Computed values

1. LaFAt2 (R3m, #160), atomically thin sheet, 3L: LDA (remark: doubtful: the result may have an error that comes from the set-up or the analysis) electron affinity 3.9 eV
2. WMo4S4Se6, substitutional arsenic impurity at the sulfur site (As_S) (site 4 of 4) in a sheet, with 25% arsenic: WC (remark: doubtful) work function 5.7 eV